Calculated properties

Formula	Space group	System	Functional	Remark	Result
diamond (carbon)	-	fluorine interstitial defect	DD-RSH-CAM	a lower state may be missing; not converged with the cell's size; this method missed its lab check on levels	zero phonon line (hole capture at charge -1) 5.17 eV; relaxation energy (hole capture at charge -1) 0.26 eV; mean phonon energy (hole capture at charge -1) 135 meV; lower bound on the Huang Rhys factor (hole capture at charge -1) 1.9; classical barrier to nonradiative capture (hole capture at charge -1) 22.85 eV; emission peak if radiative (hole capture at charge -1) 4.91 eV
α-quartz silicon(IV) oxide	P3<sub>2</sub>21	complex formed by a fluorine-on-oxygen substitution and an aluminum-on-silicon substitution, charge +1, spin 1/2, about C1 symmetry, nucleus: Si with 4 O at 1.59 to 1.65 Å, 1.65 Å from the atom with the most spin	HSE06 hybrid DFT	HSE06, which gave the structure, may spread the hole too far; the isotropic part lacks core polarization	principal ²⁹Si hyperfine value (smallest in size) 20.1 MHz; principal ²⁹Si hyperfine value (middle in size) 21.1 MHz; principal ²⁹Si hyperfine value (largest in size) 22.0 MHz
copper on the Ni sublattice at the Σ3 (111)[1-10] symmetric tilt grain boundary in NiAl with the CsCl structure	-	segregant areal density 3.52 nm^-2	LAK + Landauer transport	the same calculation in r2SCAN missed its lab check on pure metals' clean boundaries; may not be converged	specific resistance added to the clean boundary's 0.035 fΩ m²; specific resistance 0.753 fΩ m²; mean electron reflection probability 44.8 %; Landauer conductance per area 0.5953 ×10¹⁵ S/m²
InGaZnO<sub>4</sub> (amorphous)	-	O atom (bonded to 2 In and 1 Ga; 3.00 Å from the defect) at interstitial H (charge -1; as a hydroxyl; nearest metals Zn at 2.4 Å, Zn at 2.5 Å, In at 2.6 Å, Zn at 3.0 Å and Ga at 3.4 Å)	HSE06 on r²SCAN geometries	such values missed their lab check; a learned potential made the glass; metals trap two of the electrons, and in HSE06 such forms are almost never as stable as charge +1	quadrupole coupling C_Q of ¹⁷O 4.13 MHz
gaseous H2NO	-	name: aminoxyl radical	ωB97X-D3(BJ)	-	harmonic wavenumber (mode 1 of 6 in ascending order) 283 cm-1; harmonic wavenumber (mode 2 of 6 in ascending order) 1286 cm-1; harmonic wavenumber (mode 3 of 6 in ascending order) 1431 cm-1; harmonic wavenumber (mode 4 of 6 in ascending order) 1680 cm-1; harmonic wavenumber (mode 5 of 6 in ascending order) 3468 cm-1; harmonic wavenumber (mode 6 of 6 in ascending order) 3599 cm-1
amorphous Si<sub>3</sub>N<sub>4</sub> (NH<sub>2</sub>: 4.3 nm⁻², NH: 4.3 nm⁻²)	-	reacted HBr (split into Br (with no bond to the surface) and H (on N)), θ = 0.86 nm⁻²	r²SCAN on r²SCAN+rVV10 geometries	one small patch, and a learned potential made the glass; the surface is metastable, as it has a lower form; other products may be lower	shift of the vacuum level by the adsorbate (relative to the adsorbate-free surface) 1.41 eV
hydroxylated α-Al<sub>2</sub>O<sub>3</sub>(0001) with 15.3 bridging OH/nm²	-	reaction O-H* + Si2Cl6 → O-Si(SiCl3)Cl2* + HCl (first ligand exchange; SiCl3 = trichlorosilyl), surface cell area 1.37 nm²	r²SCAN+rVV10	not checked against measurements; other bonds change too	reaction energy (from the separated reactants to the separated products) -0.56 eV; reaction energy (from the separated reactants to the adsorbed products, before desorption) -1.27 eV; desorption energy of the gaseous product 0.72 eV
an isolated pair of neutral Si and Ti atoms	-	lowest electronic state found	scalar-relativistic r²SCAN	-	energy of the next electron configuration found above the lowest (1.5 Å apart) 0.30 eV; energy of the next electron configuration found above the lowest (1.6 Å apart) 0.44 eV; energy of the next electron configuration found above the lowest (1.8 Å apart) 0.38 eV; energy of the next electron configuration found above the lowest (2 Å apart) 0.02 eV
ferroelectric orthorhombic hafnium(IV) oxide	-	missing oxygen atom, O site with Hf coordination number 4 and average bond distance 2.18 Å, supercell moment 0 μB for charge 0, 1 μB for charge -1	r2SCAN meta-GGA	-	mass-weighted displacement ΔQ between the charge states (0/-1) 2.53 amu^½ Å; largest displacement of an atom between the charge states (0/-1) 0.14 Å
Mo (molybdenum)	-	complex formed by the vacancy and indium on a lattice site, in the lowest-energy configuration along its migration path	RPBE	the same calculation in PBEsol missed its lab check	relaxation volume -1.5 Å³
Ti<sub>5</sub>Si<sub>3</sub> (pentatitanium trisilicide)	P6<sub>3</sub>/mcm	0.2 at% Ti above stoichiometry	PBEsol + transition-state theory with r²SCAN vibrations	the same calculation in r2SCAN missed its lab check on diffusion in compounds; a lower path may exist	Arrhenius activation energy at 300 °C of the net-transport (not tracer) diffusivity of Ti (along c) 2.53 eV; log10 of the net-transport (not tracer) diffusivity of Ti in cm²/s at 100 °C (along c) -35.3; log10 of the net-transport (not tracer) diffusivity of Ti in cm²/s at 300 °C (along c) -23.4; log10 of the net-transport (not tracer) diffusivity of Ti in cm²/s at 400 °C (along c) -20.1
Ru at the Σ3 (111)[1-10] symmetric tilt grain boundary in fcc Cu	-	one solute atom per 0.66 nm²	RPBE	the same calculation in r2SCAN missed its lab check	segregation energy from a substitutional site in bulk Cu (negative if bound) (most stable site) 0.03 eV